Calculations on L12 Fe<sub>3</sub>Ga (space group No. 221) with MACE-MPA-0 (machine-learned potential) yield an enthalpy of formation of -0.09 eV/atom.
Calculations on NbPC (space group No. 166) (constrained to the CrPC lattice) with rev-vdW-DF2 yield a mean NN distance of 2.206 Å and an average of the 15 shortest interatomic distances from the Nb site of 2.624 Å.
With optB88-vdW, we obtain for Ge5HfN8 (space group I-4) (remark: doubtful) a directionally averaged hole effective mass (harmonic mean) of 1.030 m_0.
With DFT-r2SCAN, we obtain for Li2BiNbO6 (space group R-3) (+1% biaxial strain in the (0001) plane, other dimensions held) a conduction-band effective mass of 0.67 m_0.